PET-MAD-S 1.6 (machine-learned potential) gives an isolated sheet of ordered Ta0.5Nb0.5WS4 an energy of mixing from NbWS4 and TaWS4 as such sheets of -0.424 meV/atom.